Computed values

r2SCAN+rVV10 gives GeO in Imm2 an effective mass of electrons along the crystallographic a axis of 0.36 mₑ, a conduction-band effective mass along b of 1.9 mₑ and an electron m* (∥ c) of 2.1 mₑ. r2SCAN+rVV10 gives MnScInTe3 in P2_1/m an electron effective mass at 8° from the normal to the ab plane of 0.88 mₑ, an electron effective mass at 8° from the a axis of 1.4 mₑ and a conduction-band effective mass along b of 1.4 mₑ. r2SCAN+rVV10 gives CsYSiS4 in P2_1 a conduction-band effective mass along b of 0.87 mₑ, a CB effective mass m_e* at 9° from the a* direction of 1.2 mₑ and a conduction-band effective mass at 9° from the c axis of 8.7 mₑ. DFT (r2SCAN) gives Ba2Zn(BO3)2 in C2/m an electron effective mass at 9° from the normal to the ab plane of 0.44 mₑ, a conduction-band effective mass along b of 0.45 mₑ and an electron effective mass at 9° from the a axis of 0.71 mₑ. r2SCAN+rVV10 gives RbGdSeS in R3m an ab-plane effective electron mass of 0.59 mₑ and an electron m* (∥ c) of 0.77 mₑ. r2SCAN+rVV10 predicts that Cs3Sm2TbSe6 in C2/m has an effective mass of electrons along the crystallographic a axis of 0.43 mₑ, a conduction-band effective mass along b of 0.44 mₑ and an effective electron mass along c* of 0.58 mₑ. r2SCAN+rVV10 predicts that TlZnInS3 in P2_1/m has a CB effective mass m_e* at 5° from the a* direction of 0.29 mₑ, a conduction-band effective mass along b of 0.48 mₑ and a conduction-band effective mass at 5° from the c axis of 1.8 mₑ. DFT (r2SCAN) predicts that EuGeSbO6 in P312 has an ab-plane effective electron mass of 12 mₑ and an electron m* (∥ c) of 9.4 mₑ.